Calculated properties

An O atom (bonded to 2 In and 1 Ga; 3.16 Å from the defect) at an O vacancy holding two H (charge +2; as one H on metal and a hydroxyl; the missing O was bonded to 1 In, 1 Ga and 1 Zn; nearest metals Ga at 1.8 Å, In at 2.1 Å, Zn at 2.6 Å, Ga at 3.1 Å and Zn at 3.8 Å) in low-density amorphous structure of InGaZnO4 at 4.75 grams per cubic centimetre was studied in LAK on r²SCAN geometries (remark: such values missed their lab check; a learned potential made the glass; the sign means little, as η is near 1), where its quadrupole coupling C_Q of ¹⁷O equals 4.21 MHz.